crystal & space group & expt. & method & remark & formation energy per atom [eV atom⁻¹] \\
\hline
Sn3GeO4 & Cm & - & SevenNet-l3i5 (machine-learned potential) & doubtful: it includes the strain energy of another functional's geometry & -1.12 \\
CuAg2Ir3 & P3m1 & - & PET-OMat-S (machine-learned potential) & - & 0.20 \\
CdZn2Se3 & Cc & - & PBE & - & -0.67 \\
La3Co4In4 & C2/m & - & PBE & - & -0.14 \\
yttrium orthoaluminate (YAlO3) & R3m & YAlO3 (perovskite, Pnma): formation enthalpy -1813.4 kJ/mol (298 K) & PBE & - & -3.16 \\
Zn2PI & P-6m2 & - & PBEsol & - & -0.14 \\
W2Mo2S7Se & Pm & - & MS2 & doubtful: it includes the strain energy of another functional's geometry & -0.83 \\
Au3Sn & Fm-3m & - & PBEsol & - & -0.04 \\
Fe2Ti4B & Fd-3m & - & PBE & - & -0.23 \\
Hg7SSe6 & Imm2 & - & PBE+D3(BJ) & - & -0.26 \\
Pt2GeSi & P21 & - & PET-OMat-S (machine-learned potential) & - & -0.43 \\
SbB7N8 & Amm2 & - & PET-MAD-S 1.6 (machine-learned potential) & doubtful: it includes the strain energy of another functional's geometry & -0.73 \\
Ge2S2SeTe & P3m1 & - & PBE+D3(BJ) & - & -0.17 \\
MoW2NbS8 & P3m1 & - & r2SCAN & doubtful: it includes the strain energy of another functional's geometry & -1.01 \\
Zn5MgO6 & P3m1 & - & r2SCAN & - & -1.84 \\
Fe3Co4Ni2Si3 & P-3m1 & - & LDA & doubtful: it includes the strain energy of another functional's geometry & -0.35 \\
Ba2AsTaO6 & Pmm2 & - & MACE-MPA-0 (machine-learned potential) & - & -2.64 \\
NiFePBr & P3m1 & - & LDA & doubtful: it includes the strain energy of another functional's geometry & -0.32 \\
GaInN2 & Cm & - & r2SCAN & doubtful: it includes the strain energy of another functional's geometry & -0.30 \\
ScTaO4 & P21 & - & PBEsol & - & -3.28 \\
Na2NbAsO6 & R32 & - & PBEsol & - & -1.60 \\
WReS4 & P-6m2 & - & PBE & doubtful: it includes the strain energy of another functional's geometry & -0.56 \\
AlInAsSb & Pmm2 & - & PBE+D3(BJ) & - & -0.16 \\
ScInO3 & R32 & - & optB86b-vdW & doubtful: it includes the strain energy of another functional's geometry & -2.74 \\